Calculated properties

[r2SCAN+U+rVV10] rhombohedral Co2ZrNbF12 (R-3, rhombohedral): atomic volume = 13.3 Å³/atom